Simulation summary

Q: What does PBEsol give for a (001)-cut slab of CaCl2 (approximately 10 Å thick, with Sr on the outermost Ca sites)?
A: The mean distance to the nearest neighbour is 2.712 Å, the height between the outermost atoms is 8.557 Å and the distance from a replaced site to the nearest atom of the rest of the film is 2.745 Å.

Q: What does PBEsol give for a (11-20)-oriented ScP surface (space group P63/mmc) (film thickness 9.2 Å)?
A: The mean distance to the nearest neighbour is 2.556 Å, the distance between the film's outermost nuclei is 7.569 Å and the shortest distance between two atoms is 2.518 Å.

Q: What does PBEsol give for a (110)-oriented RuIrZnSn surface (space group P4mm) (film thickness 6.6 Å)?
A: The mean distance to the nearest neighbour is 2.610 Å, the distance between the film's outermost nuclei is 4.889 Å and the shortest distance between two atoms is 2.515 Å.

Task: estimate the PBE result for a (11-20)-oriented Al4P3As surface (space group R3m) (film thickness 5.9 Å).
Answer: mean distance to the nearest neighbour 2.368 Å, distance between the film's outermost nuclei 4.553 Å and shortest distance between two atoms 2.332 Å

Task: estimate the PBE+D3(BJ) result for a 2D form of MoReS3Se (space group Pmn21) (2 ML).
Answer: mean distance to the nearest neighbour 2.408 Å, height between the outermost atoms 9.602 Å and mean spacing of the layers 6.163 Å

Task: estimate the PBEsol result for the (001) surface of W2Mo (space group I4/mmm) (14.2 Å film).
Answer: mean distance to the nearest neighbour 2.673 Å, distance between the film's outermost nuclei 12.24 Å and shortest distance between two atoms 2.614 Å

Q: What does PBE+D3(BJ) give for a sheet of Janus PtSSe (space group P3m1) (4 layers)?
A: The mean distance to the nearest neighbour is 2.448 Å, the height between the outermost atoms is 16.85 Å and the mean spacing of the layers is 4.775 Å.

Task: estimate the PBE result for the (11-20) surface of LiNbO3-type ZnSnO3 (space group R3c) (10.7 Å film).
Answer: mean distance to the nearest neighbour 1.999 Å, distance between the film's outermost nuclei 10.27 Å and shortest distance between two atoms 1.882 Å

Task: estimate the PBE result for a (100)-oriented MgZnF4 surface (space group P-421m) (film thickness 7.1 Å).
Answer: mean distance to the nearest neighbour 1.977 Å, distance between the film's outermost nuclei 6.810 Å and shortest distance between two atoms 1.938 Å

Q: What does PBE give for a (010)-oriented InGa2Al2As5 surface (space group Cm) (film thickness 8.2 Å)?
A: The mean distance to the nearest neighbour is 2.488 Å, the distance between the film's outermost nuclei is 6.929 Å and the shortest distance between two atoms is 2.452 Å.

Task: estimate the PBEsol result for the (11-20) surface of Pb5S3Se2 (space group R-3m) (4.2 Å film).
Answer: mean distance to the nearest neighbour 2.732 Å, distance between the film's outermost nuclei 2.069 Å and shortest distance between two atoms 2.694 Å

Task: estimate the PBEsol result for the (001) surface of InTe (space group Fm-3m) (15.4 Å film).
Answer: mean distance to the nearest neighbour 3.037 Å, distance between the film's outermost nuclei 12.89 Å and shortest distance between two atoms 2.978 Å

Task: estimate the PBE+D3(BJ) result for a 2D form of Pt2Se3Te (space group P3m1) (1 layer thick).
Answer: mean distance to the nearest neighbour 2.563 Å, height between the outermost atoms 7.701 Å and lattice constant a 3.817 Å

Task: estimate the PBEsol result for a (001)-oriented CoP surface (space group Pnma) (film thickness 8.2 Å).
Answer: mean distance to the nearest neighbour 2.177 Å, distance between the film's outermost nuclei 7.287 Å and shortest distance between two atoms 2.149 Å

Task: estimate the PBE result for a (11-20)-oriented CoNiGeSi3 surface (space group R3m) (film thickness 3.9 Å).
Answer: mean distance to the nearest neighbour 2.311 Å, distance between the film's outermost nuclei 2.195 Å and shortest distance between two atoms 2.271 Å

Q: What does PBE give for a (001)-cut slab of Fe (approximately 10 Å thick, with Co on the outermost Fe sites)?
A: The mean distance to the nearest neighbour is 2.419 Å, the height between the outermost atoms is 8.460 Å and the distance from a replaced site to the nearest atom of the rest of the film is 2.391 Å.

Q: What does r2SCAN give for a (001)-oriented NaCl-type YAs surface (film thickness 23.0 Å)?
A: The mean distance to the nearest neighbour is 2.889 Å, the distance between the film's outermost nuclei is 20.50 Å and the shortest distance between two atoms is 2.822 Å.

Q: What does PBE+D3(BJ) give for a 2D form of MoSeTe (space group P-3m1) (3 ML)?
A: The mean distance to the nearest neighbour is 2.594 Å, the height between the outermost atoms is 16.72 Å and the mean spacing of the layers is 6.614 Å.

Q: What does PBE give for a (001)-oriented HfZr2CN2 surface (space group Immm) (film thickness 14.7 Å)?
A: The mean distance to the nearest neighbour is 2.243 Å, the distance between the film's outermost nuclei is 12.86 Å and the shortest distance between two atoms is 2.160 Å.

Q: What does PBEsol give for a (010)-oriented Cu2GeSe3 surface (space group Cc) (film thickness 5.9 Å)?
A: The mean distance to the nearest neighbour is 2.377 Å, the distance between the film's outermost nuclei is 4.415 Å and the shortest distance between two atoms is 2.361 Å.

Task: estimate the PBEsol result for a (110)-oriented MgZnO2 surface (space group P4/mmm) (film thickness 8.5 Å).
Answer: mean distance to the nearest neighbour 2.110 Å, distance between the film's outermost nuclei 6.487 Å and shortest distance between two atoms 2.094 Å

Task: estimate the r2SCAN result for a (010)-oriented ZrMo2N3 surface (space group Cmc21) (film thickness 22.5 Å).
Answer: mean distance to the nearest neighbour 2.161 Å, distance between the film's outermost nuclei 21.34 Å and shortest distance between two atoms 2.096 Å

Task: estimate the LDA result for a (11-20)-oriented CdHgSSe surface (space group R3m) (film thickness 4.2 Å).
Answer: mean distance to the nearest neighbour 2.465 Å, distance between the film's outermost nuclei 2.723 Å and shortest distance between two atoms 2.426 Å

Q: What does PBEsol give for the (110) surface of Heusler TiAlRu2 (space group Fm-3m) (6.4 Å film)?
A: The mean distance to the nearest neighbour is 2.533 Å, the distance between the film's outermost nuclei is 4.425 Å and the shortest distance between two atoms is 2.516 Å.

Task: estimate the PBE result for a (11-20)-oriented BP surface (space group R-3m) (film thickness 6.4 Å).
Answer: mean distance to the nearest neighbour 1.805 Å, distance between the film's outermost nuclei 5.173 Å and shortest distance between two atoms 1.659 Å

Q: What does PBE give for a (100)-oriented Li2AgSb surface (space group Cmcm) (film thickness 8.1 Å)?
A: The mean distance to the nearest neighbour is 2.747 Å, the distance between the film's outermost nuclei is 6.423 Å and the shortest distance between two atoms is 2.723 Å.

Task: estimate the PBE result for a (10-10)-oriented L1₁-ordered PtCu surface (film thickness 5.5 Å).
Answer: mean distance to the nearest neighbour 2.596 Å, distance between the film's outermost nuclei 4.584 Å and shortest distance between two atoms 2.559 Å

Q: What does PBEsol give for a (11-20)-oriented MnNbAs2 surface (space group P-3m1) (film thickness 3.4 Å)?
A: The mean distance to the nearest neighbour is 2.475 Å, the distance between the film's outermost nuclei is 2.495 Å and the shortest distance between two atoms is 2.460 Å.

Task: estimate the PBE result for a (010)-oriented Cd2SiO4 surface (space group Pbam) (film thickness 9.7 Å).
Answer: mean distance to the nearest neighbour 1.929 Å, distance between the film's outermost nuclei 8.040 Å and shortest distance between two atoms 1.744 Å

Q: What does PBE give for a (110)-cut slab of NiPt (~12 Å slab cut parallel to {100} of the cubic parent structure, with Fe occupying the outermost Pt sites)?
A: The mean distance to the nearest neighbour is 2.545 Å, the height between the outermost atoms is 9.284 Å and the distance from a replaced site to the nearest atom of the rest of the film is 2.480 Å.

Q: What does PBE+D3(BJ) give for a 2D form of CoNiO4 (space group P2/m) (3 ML)?
A: The mean distance to the nearest neighbour is 1.871 Å, the height between the outermost atoms is 10.68 Å and the mean spacing of the layers is 4.400 Å.

Task: estimate the PBE result for the (111) surface of L12 TaCo3 (space group Pm-3m) (10.5 Å film).
Answer: mean distance to the nearest neighbour 2.523 Å, distance between the film's outermost nuclei 8.286 Å and shortest distance between two atoms 2.510 Å